Computed values

Formula  Symmetry  Functional  Result
Ta4Nb3Zn intermetallic  P4/mmm  r2SCAN meta-GGA  volume 17.5 Å³/atom
Pt2FeAl intermetallic  Pmmm  r2SCAN meta-GGA  magnetic moment 0.00 μB/atom